Within DD-PBE0 on HSE06 geometries, a Hf-for-Al substitution neighboring a missing O atom (Hf<sub>Al</sub>–v<sub>O</sub>) in corundum (Al<sub>2</sub>O<sub>3</sub>) (charge -2, spin 1/2, about C1 symmetry, nucleus: O with 4 Al at 1.88 to 1.93 Å, 3.38 Å from the atom with the most spin) is found to have a ¹⁷O Fermi contact term of -30.9 MHz, an axial component of the ¹⁷O hyperfine tensor, (A∥ − A<sub>iso</sub>)/2 of -2.95 MHz and a site spin magnetisation (Voronoi-cell integration) of 0.028 electrons.